Computed values

crystal; case; method; remark; result
atomic I adsorbed on Si-terminated C54-TiSi2(111) precovered with 3.9 (Cp) per nm²; 1.82 nm² cell; optB88-vdW//rev-vdW-DF2; "the same calculation in rev-vdW-DF2 missed its lab check on clean surfaces; the surface itself rearranges; the layer has a lower arrangement that the search missed"; ΔE_ads (negative for stable adsorption) -2.12 eV
Cl adatom on the Ni-terminated (100) facet of δ-Ni2Si, with lattice parameters b < a < c and 3.8 N(CH3)2 per nm² preadsorbed; 1.05 nm² cell; RPBE//rev-vdW-DF2; "the same calculation in rev-vdW-DF2 missed its lab check on clean surfaces; the layer rearranges into a higher form than its reference, and a lower one may exist"; "ΔE_ads (negative for stable adsorption) -2.49 eV; change in adsorption energy relative to the clean surface (positive = weaker binding) 0.59 eV"
Mo((CH3)3CN)2(N(CH3)2)2 adsorbed on Mo(321) precovered with 5.4 Si per nm²; 1.67 nm² cell; r2SCAN+rVV10//rev-vdW-DF2; the same calculation in rev-vdW-DF2 missed its lab check on clean surfaces; ΔE_ads (negative for stable adsorption) -3.35 eV
SiH2Cl2 adsorbed on Cl-precovered (9.1 nm⁻²) Si-terminated NbSi2(10-12); 1.53 nm² cell; rev-vdW-DF2; "this method missed its lab check on clean surfaces; the surface itself rearranges; the layer rearranges into a lower form than its reference; an adsorbed state may be short-lived; it may split as it lands; the layer has a lower arrangement that the search missed; the search may have missed a lower arrangement of the layer; may include a further rebuilding of the surface"; ΔE_ads (negative for stable adsorption) -0.36 eV
TaCl5 adsorbed on a bare GaN(10-10) slab; coverage 1.01 per nm², intact; r2SCAN+rVV10; "not checked against measurements; partly dissociated, with a bond stretched by over 18%"; binding energy to the surface (negative if bound) -4.32 eV
adsorbed H2O on Rh(111) bearing 1.3 preadsorbed 1,1,1,5,5,5-hexafluoroacetylacetonate (hfac) groups per nm²; 1.57 nm² cell, hfac: hexafluoroacetylacetonate; r2SCAN+rVV10//rev-vdW-DF2; "the same calculation in rev-vdW-DF2 missed its lab check on clean surfaces; the slab's lower magnetic state isn't used"; ΔE_ads (negative for stable adsorption) -1.23 eV
CF2 adsorbed on bare zinc-blende ZnS(110); coverage 0.82 per nm², intact; HSE06-D3//r2SCAN+rVV10; "the same calculation in r2SCAN+rVV10 missed its lab check; a bond of the surface opens"; binding energy to the surface (negative if bound) -0.81 eV
O2 on fluorinated bixbyite In2O3(111) (10.1 F/nm²); coverage 0.56 per nm², intact; HSE06-D3//r2SCAN+rVV10; "not checked against measurements; one of several forms of this termination"; binding energy to the surface (negative if bound) -0.18 eV
CO2 adsorption on fluorinated rutile-phase SnO2(110) (4.7 F_t and 4.7 F_br per nm²); coverage 0.78 per nm², intact; r2SCAN+rVV10; "not checked against measurements; depends on the slab's thickness"; binding energy to the surface (negative if bound) -0.34 eV
N2O adsorbed on Ru(0001) precovered with 1.3 dmbd per nm²; 1.59 nm² cell, dmbd: 2,3-dimethylbutadiene; r2SCAN+rVV10//rev-vdW-DF2; the same calculation in rev-vdW-DF2 missed its lab check on clean surfaces; ΔE_ads (negative for stable adsorption) -1.55 eV
SiHCl3 adsorbed on C-precovered (8.9 nm⁻²) Si-terminated Mo3Si(110); 1.35 nm² cell; r2SCAN+rVV10//rev-vdW-DF2; "the same calculation in rev-vdW-DF2 missed its lab check on clean surfaces; the surface itself rearranges; may include a further rebuilding of the surface"; ΔE_ads (negative for stable adsorption) -0.51 eV
SiMe3(NMe2) adsorbed on Cu(100), with half a layer of Cl in fourfold hollows (c(2×2)); coverage 0.99 per nm², intact; vdW-DF2; not checked against measurements; binding energy to the surface (negative if bound) -0.65 eV
Hf(NEtMe)4 adsorbed on chlorinated monoclinic HfO2(-111), with 2.3 terminal Cl and 6.9 bridging Cl per nm²; coverage 0.76 per nm², intact; HSE06-D3//r2SCAN+rVV10; not checked against measurements; binding energy to the surface (negative if bound) -1.10 eV
otherwise bare (001) surface of tetragonal β-Mo2N-type W2N with adsorbed ZrCl4; coverage 0.68 per nm², intact; r2SCAN+rVV10; "this method missed its lab check; the surface is metastable, as it has a lower form"; binding energy to the surface (negative if bound) -5.06 eV
Si2Cl6 on the α-cristobalite SiO2(101) facet with 4.9 F atoms per nm²; coverage 0.61 per nm², intact; rev-vdW-DF2//r2SCAN+rVV10; not checked against measurements; binding energy to the surface (negative if bound) -0.39 eV
Mo(C6H6)2 on clean Co(0001); coverage 1.19 per nm², intact; rev-vdW-DF2; "the same calculation in r2SCAN+rVV10 missed its lab check; partly dissociated, with a bond stretched by over 18%"; binding energy to the surface (negative if bound) -1.71 eV
SiMe4 adsorbed on fluorinated rutile TiO2(110), with 5.2 terminal F and 5.2 bridging F per nm²; coverage 0.87 per nm², intact; HSE06-D3//r2SCAN+rVV10; "not checked against measurements; depends on the slab's thickness; the surface is metastable, as it has a lower form"; binding energy to the surface (negative if bound) -0.46 eV
CF2 adsorption on fluorinated rutile-phase GeO2(110) (5.6 F_t and 5.6 F_br per nm²); coverage 0.93 per nm², intact; RPBE-D3//r2SCAN+rVV10; "not checked against measurements; depends on the slab's thickness; at best metastable, as a reacted form is lower in r2SCAN+rVV10"; binding energy to the surface (negative if bound) -0.15 eV
chd adsorbed on Ir(111) precovered with 3.1 acac per nm²; 1.61 nm² cell, acac: acetylacetonate, chd: 1,3-cyclohexadiene; rev-vdW-DF2; "this method missed its lab check on clean surfaces; the layer has a lower arrangement that the search missed; the search may have missed a lower arrangement of the layer"; ΔE_ads (negative for stable adsorption) -0.39 eV
CH3NCH2 adsorbate on Pt(111); -; r2SCAN+rVV10//rev-vdW-DF2; the same calculation in rev-vdW-DF2 missed its lab check; "ΔE_ads (negative for stable adsorption) -1.99 eV; formation energy relative to CH4(g), NH3(g) and H2(g) 1.50 eV"
SiH3N(C(CH3)(NCH(CH3)2))(CH(CH3)2) adsorbed on the (110) surface of CoSi2 terminated by both Co and Si; -; RPBE//rev-vdW-DF2; "the same calculation in rev-vdW-DF2 missed its lab check; a lower, chelated state may have been missed; some starts fell apart, so it may be short-lived"; ΔE_ads (negative for stable adsorption) 1.52 eV
Ta(CH3)3Cl2/TaSi2(10-12) (Si termination, CH3 precoverage 6.5 nm⁻²); 1.53 nm² cell; RPBE//rev-vdW-DF2; "the same calculation in rev-vdW-DF2 missed its lab check on clean surfaces; the surface itself rearranges"; ΔE_ads (negative for stable adsorption) 0.39 eV
Al(CH3)2Cl adsorbed on Al-terminated RuAl(100) precovered with 11.2 CO per nm²; 1.07 nm² cell; RPBE//rev-vdW-DF2; the same calculation in rev-vdW-DF2 missed its lab check on clean surfaces; ΔE_ads (negative for stable adsorption) 0.13 eV
Cl2 adsorbed on a free monolayer of WSe2; coverage 0.66 per nm², intact; rev-vdW-DF2//r2SCAN+rVV10; not checked against measurements; binding energy to the surface (negative if bound) -0.31 eV